crystal	system	functional	remark	formation energy (against Ru(s), CH4(g), H2O(g) and H2(g)) [eV]
acetylacetonato complex Ru(acac)(CO) adsorbed on the (0001) face of ruthenium	acac: acetylacetonate	r²SCAN+rVV10//rev-vdW-DF2	the same calculation in rev-vdW-DF2 missed its lab check	6.25